Simulation summary

When a neutral selenium-on-sulfur antisite defect (Se_S) (site 1 of 4) in Cd2SSe (R3m) (48-atom cell, from the pure elements) is calculated with HSE, the defect formation energy is 0.01 eV.
When Co2FeGa3Zr3 (P-62m) is calculated with GGA-PBEsol, the energy of formation is -0.55 eV/atom.
We ran GGA-PBEsol on a neutral tellurium-site vacancy (V_Te) (site 4 of 4) in Cd4SeTe4Zn (Cm) (30-atom cell, from the pure elements) and found that its defect formation energy is 2.37 eV.
When the (10-10) surface plane of Al6FeGe2 (P-62m) (17.5 Å film) is calculated with HSE12 (remark: doubtful), the work function is 3.98 eV.
We ran r²SCAN on AgCdCuSe4Si (I-4) and found that its lattice constant a is 5.834 Å and its lattice constant c is 11.26 Å.
We ran vdW-DF3-opt1 on the (100) surface plane of AuPt (Cmmm) (8.3 Å film) and found that its work function is 5.35 eV.
When a neutral antimony-on-nickel antisite defect (Sb_Ni) in CaNiSb2 (P4/nmm) (32-atom cell) is calculated with DFT-LDA, the density of states within about 0.4 eV of the Fermi level is 0.526 states/eV per atom.
We ran r²SCAN on a (010)-oriented slab of AgCaGe2 (about 8 Å thick (on the ordered crystal's own axes)) and found that its theoretical band gap is 0.00 eV.
We ran r²SCAN on a neutral hydrogen interstitial (H_i) in Al3Ga2InSb6 (Cm) (36-atom cell, from the pure elements) (remark: doubtful) and found that its defect formation energy is 1.48 eV.
We ran SG4 on Al4CoCu4NiPt2Ta4 (I-42m) and found that its volume is 14.0 Å³/atom.
We ran r²SCAN on a niobium-for-molybdenum substitution (Nb_Mo) in CrMo2W (P4/mmm) (1 in 16) and found that its density of states within about 0.4 eV of the Fermi level is 0.587 states/eV per atom.
We ran SOGGA on Ge4Lu3Sc (Cm) and found that its energy of formation is -0.90 eV/atom.
We ran HISS on a hafnium-for-tantalum substitution (Hf_Ta) in IrSiTa (Pnma) (12.5% Hf) and found that its density of states within about 0.4 eV of the Fermi level is 0.195 states/eV per atom.
We ran PET-OMAD-S (machine-learned potential) on GeP4SnZn2 (I-4) and found that its energy of formation is -0.19 eV/atom.
When BiSb2ScSe3Te3 (Pm) is calculated with PET-OMAD-S+D3(BJ) (machine-learned potential), the shear modulus (Hill average) is 24.37 GPa, the Young's modulus (Hill average) is 62.10 GPa, the highest zone-centre vibration of the computed cell is 241.2 cm⁻¹, the energy of mixing from Sb2Sc2Se3Te3 and Sb2Bi2Se3Te3 in the R3m structure is 10.52 meV/atom and the Poisson's ratio (Hill average) is 0.274.
When a (110)-oriented slab of HfPbPt (about 11 Å thick) is calculated with SOGGA, the work function is 4.23 eV.